crystal & case & theory & mean static dielectric constant at fixed strain & smallest principal value of ε$_{r}$^S (static) & intermediate principal static dielectric constant at constant strain & maximum principal value of the clamped static dielectric tensor (constant strain) \\
\hline
monoclinic P21/c ZrO$_{2}$ co-doped with La (3.12%) and V (3.12%) on the cation sublattice & fully relaxed, single Zr$_{30}$LaVO$_{64}$ SQS & HSE06 & 21.4 & 17.1 & 21.8 & 25.2 \\
monoclinic (P21/c) HfO$_{2}$ with Y on 3.12% of cation sites and H on 1.56% of anion sites & fully relaxed, single Hf$_{31}$YO$_{63}$H SQS & PBEsol & 18.0 & 14.9 & 18.6 & 20.5 \\